CaInBi in Cmcm, orthorhombic by r²SCAN+rVV10 → stiffness coefficient c44 17.5 GPa, stiffness coefficient c55 22.0 GPa, stiffness coefficient c66 22.3 GPa